First-principles data

crystal, symmetry, method, remark, ΔHf [eV per atom], observed
tetragonal SnO2, "I-4, #82", MACE-MPA-0 (machine-learned potential), -, -1.48, "SnO2 (tetragonal, P42/mnm): formation enthalpy = -580.7 kJ/mol (298 K)"
SnGeO4, Pmn21, PBEsol+D3(BJ), doubtful: it includes the strain energy of another functional's geometry, -1.78, -